[r2SCAN with HSE06 band edges] Zn7MgSe8 (F-43m), niobium substituting for magnesium (NbMg), atomically ordered alloy (remark: less sure for a partly filled d or f shell; the host's gap may be too narrow): E(+1/+2) - E_VBM = 0.65 eV, E_CBM - E(+1/+2) = 1.85 eV, E(0/+1) - E_VBM = 2.41 eV, E_CBM - E(0/+1) = 0.08 eV
[r2SCAN+rVV10 with HSE06 band edges] 2H-MoTe2, ruthenium interstitial (Ru_{i}) (remark: a lower state may be missing; less sure for a partly filled d or f shell; a charge may not be stable): E(0/+1) - E_VBM = 0.56 eV, E_CBM - E(0/+1) = 0.63 eV, E(−1/0) - E_VBM = 0.75 eV, E_CBM - E(−1/0) = 0.44 eV, E(−2/−1) - E_VBM = 1.17 eV, E_CBM - E(−2/−1) = 0.02 eV
[HISS] AlN, potassium substituting for aluminum (KAl), M_tot = 1 μ_B at q = -1, M_tot = 0 μ_B at q = -2 (remark: this method missed its lab check): E(−2/−1) - E_VBM = 2.67 eV, E_CBM - E(−2/−1) = 3.95 eV
[HSE06 hybrid DFT] ferroelectric NbLiO3, gadolinium substituting for niobium (GdNb) (remark: the host's gap is unsure; 4f levels left out): E(+2/+4) - E_VBM = 1.45 eV, E_CBM - E(+2/+4) = 3.68 eV, E(−2/+2) - E_VBM = 1.46 eV, E_CBM - E(−2/+2) = 3.67 eV
[HISS] β-Ga2O3, vacancy-sulfur pair (VO–SO), at O sites with 3 Ga neighbors (average 1.91 Å) and 3 Ga neighbors (average 1.87 Å), spin moment 1 μB in the +1 charge state and 0 μB in the 0 charge state, with the +1 charge state in a metastable structure (remark: one charge is never the lowest (negative U); this method missed its lab check): E(0/+1) - E_VBM = 2.67 eV, E_CBM - E(0/+1) = 2.72 eV
[r2SCAN with HSE06 band edges] hexagonal La2O3, manganese interstitial (Mn_{i}) (remark: a lower state may be missing; less sure for a partly filled d or f shell; r2SCAN misplaces the host's 4f levels; the host's gap may be too narrow): E(+2/+3) - E_VBM = 2.15 eV, E_CBM - E(+2/+3) = 3.13 eV, E(+1/+2) - E_VBM = 3.80 eV, E_CBM - E(+1/+2) = 1.49 eV, E(−1/+1) - E_VBM = 4.28 eV, E_CBM - E(−1/+1) = 1.01 eV
[r2SCAN meta-GGA] baddeleyite (ZrO2), carbon substituting for oxygen (CO), O site with 3 Zr ligands, mean bond length 2.09 Å, net spin moment 1 μB when the charge is +5 and 0 μB when it is +4, metastable geometry at charge +5 (remark: it has rearranged away from the named sites; one charge is never the lowest (negative U); this method missed its lab check): E(+4/+5) - E_VBM = 0.54 eV, E_CBM - E(+4/+5) = 3.62 eV
[G0W0@r2SCAN + r2SCAN relaxation energies] rhombohedral perovskite AlLaO3, cobalt interstitial (Co_{i}) (remark: a lower state may be missing; less sure for a partly filled d or f shell; r2SCAN misplaces the host's 4f levels; the host's gap may be too narrow; not converged with the cell's size; not checked against measurements): E(+1/+2) - E_VBM = 2.20 eV, E(0/+1) - E_VBM = 4.32 eV